With LDA, we obtain for AlIr2Ti in P4/mmm (using the TiCo2Al cell parameters) a computed band-gap energy of 0.00 eV.